DFT results

With SOGGA11, we obtain for Se-site Sb (next to 2 Ta and 1 Zr) in TaZr2Se6 (space group P-1, no. 2) (1 out of 24) a density of states within about 0.4 eV of the Fermi level of 0.312 states/eV per atom.
With PBEsol, we obtain for Cu-site Cd in Ga2CuAu4Sr (space group R-3m, no. 166) (1 out of 4) a density of states within about 0.4 eV of the Fermi level of 0.345 states/eV per atom.
With HSE06, we obtain for the neutral Ge self-interstitial in Ru2SrGeP (space group I4mm, no. 107) (25-atom supercell) a density of states within about 0.4 eV of the Fermi level of 0.246 states/eV per atom.
Calculations on a neutral N interstitial in Ta3TiC2Sn2 (space group P3m1, no. 156) (32-atom supercell) with v2-sregTM yield a density of states within about 0.4 eV of the Fermi level of 0.463 states/eV per atom.
Calculations on Ga6Ti10C (space group P-31m, no. 162) with BEEF-vdW yield a density of states within about 0.4 eV of the Fermi level of 0.950 states/eV per atom.
With PBEsol+D3(BJ), we obtain for Bi-site Sn in Bi2Cs3 (space group C2/c, no. 15) (25% Sn doping) a density of states within about 0.4 eV of the Fermi level of 0.826 states/eV per atom.
Calculations on Ga-site Pb in GaTi3C (space group R-3m, no. 166) (1 out of 7) with r²SCAN yield a density of states within about 0.4 eV of the Fermi level of 0.670 states/eV per atom.
Calculations on In-site Pb (site 2 of 2) in In3Sc9N2 (space group P-3m1, no. 164) (1 out of 6) with BEEF-vdW yield a density of states within about 0.4 eV of the Fermi level of 0.867 states/eV per atom.
With HSE06, we obtain for HgSn2MgSe4 (space group P2/m, no. 10) a density of states within about 0.4 eV of the Fermi level of 0.150 states/eV per atom.
Calculations on TaMnGe (space group P-62m) with HSE03 yield a density of states within about 0.4 eV of the Fermi level of 0.394 states/eV per atom, a spin polarisation near the Fermi level of 25.06 % and a largest spin moment on one atom of 3.512 μB.
With PBEsol, we obtain for a neutral O vacancy (site 2 of 4) in Ru3TiO8 (space group P2/m, no. 10) (48-atom supercell) a density of states within about 0.4 eV of the Fermi level of 0.603 states/eV per atom.
Calculations on Sc4AsTe3Se (space group Cm, no. 8) with r²SCAN yield a density of states within about 0.4 eV of the Fermi level of 0.399 states/eV per atom, a shear modulus (Hill average) of 37.40 GPa, a Young's modulus (Hill average) of 91.44 GPa, an energy of mixing from Sc4AsSe4 and Sc4AsTe4 in the I4/m structure of 20.87 meV/atom, a Poisson's ratio (Hill average) of 0.223 and a longitudinal speed of sound in a polycrystal of 4.523 km/s.